DFT results

We ran HSE06, on r²SCAN's cells on thulium copper zinc arsenide (TmCuZnAs2) (P3m1) (remark: 4f levels left out) and found that its pressure derivative of the HSE06 energy gap is -29.9 meV per GPa and its HSE06 hydrostatic gap deformation potential ∂Eg/∂ln V is 2.71 eV. When calcium magnesium copper arsenide (CaMgCu2As2) (P-3m1) is calculated with HSE06, on r²SCAN's cells, the pressure derivative of the HSE06 energy gap is 1.7 meV per GPa and the HSE06 hydrostatic gap deformation potential ∂Eg/∂ln V is -0.12 eV.